| compound | case | theory | remark | transition-state level on the energy profile, with the gas-phase reactant as zero [eV] |
|---|---|---|---|---|
| the reaction HCHO* → CH2* + O* on Ru(0001) precovered with 1.3 PhEt per nm² | 1.59 nm² cell, PhEt: ethylbenzene | rev-vdW-DF2 | this method missed its lab check on clean surfaces' barriers; any barrier to entering the layer is left out | -0.50 |
| surface reaction Mo(C6H6)(CO)3* → Mo(cyclo[CCHCHCHCHCH])(CO)3* + H* on Mo(110) precovered to 9.1 × 10¹⁴ CO per cm² | 1.75 nm² cell | RPBE//rev-vdW-DF2 | the barrier may be too high, as the path starts above the reactants' lowest state; any barrier to entering the layer is left out | 2.04 |